* Se<sub>2</sub>SnTe<sub>2</sub>Zr [P-3m1], (0001)-plane biaxial strain: +1.5%: r²SCAN+D3(BJ) density of states within about 0.2 eV of the Fermi level 0.215 states/eV per atom, energy relative to the unstrained cell 4.114 meV/atom, mean in-plane stress, positive in tension 1.504 GPa